| formula | symmetry | case | experimental value | method | computed minimum direct band gap [eV] |
|---|---|---|---|---|---|
| tetragonal strontium titanium zirconium oxide (Sr<sub>2</sub>TiZrO<sub>6</sub>) | P4/mmm | - | - | PBEsol | 2.088 |
| monoclinic SiGeN<sub>2</sub>O | P2<sub>1</sub> | - | - | PBE | 3.949 |
| wurtzite AlN | P6<sub>3</sub>mc | [11-20] axis strained uniaxially by -0.75% | unstrained AlN (adamantine, P63mc): band gap 6.2 eV (300 K) | GLLB-SC | 6.520 |
| monoclinic PbPTe<sub>3</sub> | P2<sub>1</sub>/c | - | - | mBJ | 0.981 |